{"compound": "Lu₂PoS₂", "space_group": "Immm, no. 71", "method": "r2SCAN+rVV10", "atomic volume [A^3/atom]": 28.6}
{"compound": "Zr₂CH₂", "space_group": "P-3m1, no. 164", "system": "spin-orbit: if heavy", "method": "DFT (r2SCAN)", "phonon-limited resistivity at 300 K along the most conductive direction (r2SCAN, with any spin-orbit correction) [μΩ cm]": 7.93, "resistivity along the most resistive direction divided by that along the least resistive (r²SCAN, any spin-orbit correction included)": 1.04, "ρph(77 K) from Ziman's resistivity formula [μΩ cm]": 0.61, "(1/ρ)(dρ/dT) of the phonon-limited resistivity at 300 K in r2SCAN with any SOC correction [% per K]": 0.478, "r2SCAN Drude scattering time τ of electrons at 300 K, including any SOC correction [fs]": 32.4, "unscreened free-carrier plasma energy (r2SCAN meta-GGA, any SOC correction included) [eV]": 4.34}